Compound; Symmetry; Theory; Result
NpPbNa₂Cl₈; No. 10; r2SCAN+U; μ_0M_s 0.098 T
In₂Sc₂Sr; No. 127; DFT-r2SCAN; "μ_0M_s 0.073 T; P(EF) 29 %"
UGa₂SrCl₈; No. 10; r2SCAN+rVV10; μ_0M_s 0.063 T
WV₂; No. 164; DFT-r2SCAN; "μ_0M_s 0.10 T; P(EF) -12 %"
W₂CuGdO₈; No. 2; DFT-r2SCAN; μ_0M_s 0.54 T
Fe4Co8AlSi3; R-3m; DFT-r2SCAN; "μ_0M_s 1.51 T; P(EF) 99 %"
Pt₃FeZr₂Si₄; No. 115; DFT-r2SCAN; "μ_0M_s 0.044 T; P(EF) -4 %"
Li2CrZrS4; P2/m; DFT-r2SCAN; "μ_0M_s 0.30 T; P(EF) 50 %"